rev-vdW-DF2 run on surface reaction Al(C2H5)3I* → Al(C2H5)2I* + C2H5* over Al-terminated D0_23-ZrAl3(110) (remark: an earlier saddle may be higher; a reactant or product has no intact minimum) finished: dTS(Al-C), breaking bond = 3.18 angstrom, imaginary frequency of the transition state (magnitude, rigid slab) = 30 cm⁻¹, net Bader charge on the adsorbate in the activated complex = -0.82 e, ZPE correction to the forward barrier = 0.02 eV